Calculated properties

Q: What does DFT (PBE) give for monoclinic vanadium ruthenium iron phosphide (V₂RuFe₃P₁₂) in P2/m?
A: The largest spin moment on one atom is 0.710 μB.

Task: estimate the DFT (PBEsol) result for monoclinic hafnium titanium vanadium oxide (Hf₂TiVO₈) in Cm (-1.5% [001] uniaxial strain).
Answer: largest spin moment on one atom 0.915 μB, energy relative to the unstrained cell 1.838 meV/atom and uniaxial stress, positive in tension -2.786 GPa